amorphous MoO3 with 4.1 OH per nm² (a model of molybdenum's native oxide), MoCl5 adsorbed on a full inhibitor layer of butanethiol (bound by BuSH + OH* → C4H9S* + H2O; 4.1 per nm²), 1.46 nm² cell; r2SCAN+rVV10 (remark: one patch of a glass that a learned potential made); shortest chlorine–oxygen distance, from the molecule to the surface: 3.01 Å; Mo height of the precursor above the pristine layer's top heavy atom: -0.3 Å; total Bader charge of the adsorbed molecule: -0.08 e